Simulation summary

formula, symmetry, system, theory, volume [Å³ per atom]
LaCoNiP2, I-4m2, -, r2SCAN, 16.1
GaAl4P5, R3m, -, r2SCAN, 20.5
CaZrPt2Sn, I-4m2, -, r2SCAN, 22.1
HgZnSeTe, R3m, -, PBEsol, 28.3
Cu2HgSnSTe2Se, Cm, -, PBEsol, 25.8
BaSrPtGe, R3m, -, LDA, 32.7
SrCaNi2C2, Fmmm, -, PBEsol, 16.4
Ge4SSe2Te, P2/m, -, SevenNet-0 (machine-learned potential), 23.5
B6NP5, P3m1, -, GFN1-xTB (tight binding), 11.0
CsSrCO3F, P-6m2, +1.5% biaxial strain in the (11-20) plane, SevenNet-0 (machine-learned potential), 18.6
Pt2SiGe3, P3m1, -, PBEsol, 21.3
Ba2Mg3O5, Immm, -, r2SCAN, 14.3